When Hg5MnSe2Te4 in P3m1 is calculated with r2SCAN (remark: not the ground state), the total magnetic moment per atom is 0.41 μ_B/atom.